At the r2SCAN level, CaPd5 (P6/mmm) shows a density of 8.85 g/cc, an energy relative to competing phases of 8 meV per atom, a cohesive energy per atom of 4.14 eV atom⁻¹ and a DOS(EF) of 0.89 per eV per atom. At the PBEsol level, Rh2Cu (Pmmn) shows a density of 11.54 g/cc and a DOS(EF) of 1.12 per eV per atom. At the r2SCAN level, Mg3CuZn2As4 (Pm) shows a density of 4.96 g/cc, an energy relative to competing phases of 52 meV per atom, a cohesive energy per atom of 2.78 eV atom⁻¹ and a DOS(EF) of 0.23 per eV per atom. At the r2SCAN+rVV10 level, yttrium bismuth chloride (YBiCl6) (Amm2) shows a density of 4.36 g/cc, an energy relative to competing phases of -3 meV per atom and a cohesive energy per atom of 3.81 eV atom⁻¹. At the r2SCAN level, orthorhombic sodium tetrafluoroborate shows a density of 2.63 g/cc, an energy relative to competing phases of -186 meV per atom and a cohesive energy per atom of 4.94 eV atom⁻¹. Experimentally, it has a density of 2.47 g/cm³ (293.15 K). At the r2SCAN level, calcium yttrium germanide (CaYGe3) (Cmcm) shows a density of 5.11 g/cc, a cohesive energy per atom of 4.19 eV atom⁻¹ and a DOS(EF) of 0.426 per eV per atom. At the r2SCAN level, samarium hafnium oxide (Sm2Hf2O7) (Fd-3m) shows a density of 8.63 g/cc and an energy relative to competing phases of -37 meV per atom. At the r2SCAN level, Tl2Sr3Pb2F12 (C2/m) shows a density of 6.16 g/cc and a cohesive energy per atom of 4.55 eV atom⁻¹. At the r2SCAN level, As1 F1 K1 Rh1 (P4/mmm) shows a density of 4.41 g/cc, an energy relative to competing phases of 649 meV per atom, a cohesive energy per atom of 3.60 eV atom⁻¹ and a DOS(EF) of 0.45 per eV per atom. At the rev-vdW-DF2 level, K2CuRhCl6 (C2/m) shows a density of 3.17 g/cc. According to r2SCAN+rVV10, gamma-vanadium dihydride (Fm-3m) has a density of 4.82 g/cc, an energy relative to competing phases of -112 meV per atom, a cohesive energy per atom of 3.46 eV atom⁻¹ and a DOS(EF) of 0.44 per eV per atom. As measured, it has a density of 4.55 g/cm³ and a cohesive energy of 3.42 eV per atom. At the r2SCAN level, intermetallic ScMg2 (I4/mmm) shows a density of 2.26 g/cc, a cohesive energy per atom of 2.51 eV atom⁻¹ and a DOS(EF) of 0.694 per eV per atom. At the r2SCAN level, copper tantalum sulfide (CuTaS3) (Pnma) shows a density of 5.68 g/cc, an energy relative to competing phases of -42 meV per atom and a cohesive energy per atom of 5.06 eV atom⁻¹. At the r2SCAN+rVV10 level, Cs2CaMgCl6 (P-3m1) shows a density of 3.04 g/cc, an energy relative to competing phases of 36 meV per atom and a cohesive energy per atom of 3.83 eV atom⁻¹. At the r2SCAN level, thorium hafnium antimonide (ThHfSb) (I4/mmm) shows a density of 11.02 g/cc, an energy relative to competing phases of 55 meV per atom, a cohesive energy per atom of 5.63 eV atom⁻¹ and a DOS(EF) of 0.68 per eV per atom. According to r2SCAN, CsPt2Au (R-3m) has a density of 10.28 g/cc, an energy relative to competing phases of 16 meV per atom, a cohesive energy per atom of 4.09 eV atom⁻¹ and a DOS(EF) of 0.41 per eV per atom. At the r2SCAN level, Cu1 P1 S3 (P42/mnm) shows a density of 2.42 g/cc, an energy relative to competing phases of 142 meV per atom and a cohesive energy per atom of 3.39 eV atom⁻¹. According to r2SCAN, scandium ruthenium germanide (Sc4Ru7Ge6) (Im-3m) has a density of 8.24 g/cc, an energy relative to competing phases of 12 meV per atom, a cohesive energy per atom of 5.56 eV atom⁻¹ and a DOS(EF) of 0.67 per eV per atom. According to r2SCAN, ordered W0.5Mo0.5B3 (R3m) has a density of 7.83 g/cc, an energy relative to competing phases of -2 meV per atom, a cohesive energy per atom of 6.67 eV atom⁻¹ and a DOS(EF) of 0.10 per eV per atom. According to r2SCAN, ZrGeSi2 (Cmcm) has a density of 4.94 g/cc, an energy relative to competing phases of 168 meV per atom, a cohesive energy per atom of 5.05 eV atom⁻¹ and a DOS(EF) of 0.24 per eV per atom. According to PBE, yttrium rhenium silicide (YRe4Si2) (Cmmm) has a density of 12.63 g/cc, a cohesive energy per atom of 6.82 eV atom⁻¹ and a DOS(EF) of 0.67 per eV per atom. At the r2SCAN level, Li3Ba3Zn2P2 (R3m) shows a density of 3.98 g/cc and a cohesive energy per atom of 2.75 eV atom⁻¹. According to r2SCAN, titanium gold carbide (Ti2Au2C) (P-3m1) has a density of 11.32 g/cc, an energy relative to competing phases of 39 meV per atom, a cohesive energy per atom of 5.41 eV atom⁻¹ and a DOS(EF) of 0.43 per eV per atom. According to PBEsol, intermetallic Ag11Bi (C2/m) has a density of 10.84 g/cc and a DOS(EF) of 0.26 per eV per atom. According to r2SCAN, rhodium germanide (RhGe) (P6/mmm) (nonmagnetic calculation) has a density of 8.83 g/cc, a cohesive energy per atom of 5.02 eV atom⁻¹ and a DOS(EF) of 0.298 per eV per atom. Measurements on RhGe (orthorhombic, Pnma) find a density of 9.7 g/cm³. According to r2SCAN, Zr3Co2RuSb3 (I-4m2) has a density of 8.14 g/cc, an energy relative to competing phases of 41 meV per atom, a cohesive energy per atom of 5.21 eV atom⁻¹ and a DOS(EF) of 0.83 per eV per atom. According to r2SCAN, gallium titanium oxide (Ga2TiO5) (Cmcm) has a density of 5.00 g/cc, an energy relative to competing phases of 43 meV per atom and a cohesive energy per atom of 5.58 eV atom⁻¹. According to r2SCAN+rVV10, yttrium rhodium silicide (YRhSi) (Pnma) has a density of 6.83 g/cc, an energy relative to competing phases of -10 meV per atom, a cohesive energy per atom of 6.11 eV atom⁻¹ and a DOS(EF) of 0.42 per eV per atom. According to r2SCAN, barium lead titanium oxide (BaPbTi2O6) (R3m) has a density of 6.96 g/cc, an energy relative to competing phases of 6 meV per atom and a cohesive energy per atom of 6.08 eV atom⁻¹. According to r2SCAN, iridium beryllium tin boride (Ir6BeSn5B) (P-6) has a density of 13.45 g/cc, an energy relative to competing phases of 351 meV per atom, a cohesive energy per atom of 5.31 eV atom⁻¹ and a DOS(EF) of 0.39 per eV per atom. According to r2SCAN, andalusite (Al2SiO5) has a density of 3.15 g/cc, an energy relative to competing phases of -5 meV per atom and a cohesive energy per atom of 6.46 eV atom⁻¹. Experiment gives Al2SiO5 (Pnnm) a density of 3.17 g/cm³ (andalusite, from specific gravity). According to r2SCAN+U, Na3MoO4Cl (P4/nmm) has a density of 2.98 g/cc and an energy relative to competing phases of 2 meV per atom.